formula	system	functional	remark	activation barrier from the separately adsorbed reactants [eV]
the reaction cyclo[CCH(O)CHCHCHCH]* + O* → cyclo[CCH(O)CCHCHCH]* + OH* on Mo(111)	-	RPBE//rev-vdW-DF2	-	1.40
the reaction Ru(tmm)(CO)3* + O* → Ru(CO)3* + CH2C(CH2)CH2O* on Ru(0001)	tmm: trimethylenemethane	rev-vdW-DF2	this method missed its lab check; DFT didn't follow the whole path	1.81
the reaction Rh(acac)3* + O* → Rh(CH3C(O)CHC(CH2)O)(acac)2* + OH* on Rh(111)	acac: acetylacetonate	RPBE//rev-vdW-DF2	the barrier may be too low, as DFT didn't follow the whole path	0.99